{"formula": "freestanding HfO2 membrane with (011) faces and 8 cation layers, derived from the polar oIII polymorph (Pca2_1)", "case": "polar axis c, at +1.5% biaxial strain, with 1 × (OH⁻ added on the positive face and H⁺ added on the negative face) per 38 Å² cell", "xc": "PBEsol on r²SCAN+rVV10 geometries", "remark": "not checked against measurements", "specific surface energy (mean of both faces, relative to the equally strained crystal and free H2O at 0 K) [J/m²]": 1.16, "energy relative to the bulk monoclinic (P21/c) phase without strain and free H2O at 0 K [meV per cation]": 424.1, "bulk energy difference ΔE (equally strained parent crystal minus unstrained monoclinic P21/c) [meV per cation]": 76.9, "H2O adsorption energy per pair of charges placed on the faces, relative to the clean slab (negative if exothermic) [eV]": -2.541}
{"formula": "freestanding ZrO2 membrane with (110) faces and 8 cation layers, derived from the polar oIII polymorph (Pca2_1)", "case": "polar axis c, at -1.5% biaxial strain, bare", "xc": "LDA on r²SCAN+rVV10 geometries", "remark": "not checked against measurements", "specific surface energy (mean of both faces, relative to the equally strained crystal) [J/m²]": 1.80, "E_rel (ref. bulk m-phase, P21/c, at zero strain) [meV per cation]": 540.2, "bulk energy difference ΔE (equally strained parent crystal minus unstrained monoclinic P21/c) [meV per cation]": 34.2, "absolute vacuum-level difference between the two surfaces [eV]": 0.01}